With r2SCAN, we obtain for Fe$_3$Co$_2$Ir$_4$ (space group C2/m, No. 12) a largest local spin moment inside an integration sphere of 3.12 Bohr magnetons.
Calculations on TlSc$_2$I$_6$ (space group C2/m, No. 12) with r2SCAN+rVV10 yield a convex hull distance ΔE$_{hull}$ of 70 meV/atom, an E$_{coh}$ per atom of 3.37 eV/atom, a density of 4.85 g/cm^3 and a SOC-corrected formation energy of -1.174 eV/atom.